With r2SCAN+U+rVV10 shifted to the HSE06 gap, we obtain for cubic double perovskite AgBr₆CrCs₂ a static refractive index n(0) of 2.13, an ε_inf of 4.55, a refractive index at 589 nm of 2.43, an E_onset (direct absorption, α = 1/μm) of 2.57 eV, a calculated excess of the optical onset over the energy gap of 0.51 eV and an E_onset (direct absorption, α = 10/μm) of 2.60 eV.
Calculations on LaSm₂Te₆Tl₃ (space group C2/m) with r2SCAN+rVV10 yield an enthalpy of formation of -1.27 eV per atom.
Calculations on EuO₆RuTe (space group P3̄1c) with r2SCAN meta-GGA yield a ⟨V_Bader⟩(Eu) of 17.2 Å^3, a ⟨V_Bader⟩(Ru) of 11.5 Å^3, a ⟨V_Bader⟩(Te) of 9.0 Å^3 and a ⟨V_Bader⟩(O) of 14.0 Å^3.
Calculations on AuBr₆PbTl₂ (space group P1̄) with r2SCAN+rVV10 yield an effective mass of electrons in the [11̄0] direction of 0.52 m0 and an effective mass of electrons at an angle of 5° to [110] of 2.2 m0.
With r2SCAN+rVV10, we obtain for Mg4In3Bi2 (space group P-1) a per-atom electron population of the occupied Bi(6p) states of 3.9 and a centre of gravity of the occupied Bi 6p states with respect to the Fermi energy of -3.12 eV.
With HSE06 hybrid DFT, we obtain for Ge2As2Se5 (space group P-3m1) a calculated smallest direct gap of 0.74 eV and a bandgap calculated with spin–orbit coupling (SOC) of 0.70 eV.
With r2SCAN meta-GGA, we obtain for Mg₆SrY (space group Amm2) a ρλ product along the least favorable axis of 16.3 ×10⁻¹⁶ Ω m².
With r2SCAN meta-GGA, we obtain for Ho₄O₇S₃Si₂ (space group I4₁/amd) a mean atoms-in-molecules (AIM) charge on Ho of 2.15 e, a mean atoms-in-molecules (AIM) charge on Si of 3.32 e, a mean atoms-in-molecules (AIM) charge on O of -1.61 e and a mean atoms-in-molecules (AIM) charge on S of -1.33 e.
Calculations on AlCo₂Er₂ (space group Immm) with r2SCAN meta-GGA yield a ⟨V_Bader⟩(Er) of 16.5 Å^3, a ⟨V_Bader⟩(Co) of 20.9 Å^3 and a ⟨V_Bader⟩(Al) of 15.4 Å^3.
Calculations on Cl₆Cs₂KNp (space group R3̄m) with r2SCAN+rVV10 yield a hole effective mass along the c axis of 29 m0.
Calculations on Ir2InAl (space group P4/mmm) with r2SCAN meta-GGA yield a mean atomic volume of 15.1 Å³/atom.
Calculations on HfRuRhGe (space group I-4m2) with r2SCAN meta-GGA yield an absolute value of eQV_zz/h at the ruthenium nucleus of 36.9 MHz, a maximum ruthenium nuclear quadrupole resonance (NQR) frequency of 11.1 MHz, a rhodium electric field gradient (Vzz) of 2.50 ×10²¹ V/m², a Rh quadrupolar asymmetry parameter ηQ of 0.00, a germanium electric field gradient (Vzz) of 0.91 ×10²¹ V/m² and a Ge quadrupolar asymmetry parameter ηQ of 0.00.